First-principles data

Hg3STe2(010) surface (space group Cmc21), 7.7 Å film by DFT-PBEsol → surface energy γ 0.15 J/m²
Pd5GaP (space group P4/mmm), In substituting for Ga, 1 in 4 by PET-OMat-S (machine-learned potential) → energy of substitution 0.06 eV